DFT results

CaSbF5 (space group P2_1/c) was studied in r²SCAN, where its conduction-band effective mass equals 0.95 m_e.
Within r²SCAN, SrIrTeO6 (space group P312) is found to have a conduction-band effective mass of 13.00 m_e.
Within r²SCAN, Ho5YN6 (space group C2/m) is found to have a conduction-band effective mass of 0.20 m_e.
NaHoCdCl6 (space group P-31c) was studied in r2SCAN+rVV10, where its conduction-band effective mass equals 0.77 m_e.
TlV(SO4)2 (space group P-3) was studied in r2SCAN+U, where its conduction-band effective mass equals 9.60 m_e.
Within r2SCAN+rVV10, NaAcCl4 (space group I4_1/amd) is found to have a conduction-band effective mass of 1.00 m_e.
Ca3Y3AgS8 (space group R-3m) was studied in r²SCAN, where its conduction-band effective mass equals 0.51 m_e.
Cs2LiRuCl6 (space group P-3m1) was studied in r2SCAN+rVV10, where its conduction-band effective mass equals 12.00 m_e.
Within r2SCAN+rVV10, Ra2H2S (space group P-3m1) is found to have a conduction-band effective mass of 0.66 m_e.
Within r²SCAN, Li4BeH6 (space group Cc) is found to have a conduction-band effective mass of 1.40 m_e.
Within r2SCAN+rVV10, CsPdHCl6 (space group P-1) is found to have a conduction-band effective mass of 7.20 m_e.
K3MnBr5 (space group I4/mcm) was studied in r2SCAN+U+rVV10, where its conduction-band effective mass equals 2.00 m_e.